{"compound": "a-InGaZnO₄ (low density, 4.75 g/cc)", "system": "O atom (bonded to 2 In, 1 Ga and 1 Zn; 3.64 Å from the defect) at interstitial H (charge -1; as a hydroxyl; nearest metals Zn at 2.4 Å, In at 2.6 Å, In at 2.6 Å, In at 2.9 Å and Zn at 3.2 Å)", "method": "r2SCAN", "remark": "such values missed their lab check; a learned potential made the glass; it may ionize in a larger cell; metals trap two of the electrons, and in HSE06 such forms are almost never as stable as charge +1", "quadrupole coupling C_Q of ¹⁷O [MHz]": 3.09, "field-gradient asymmetry η": 0.49}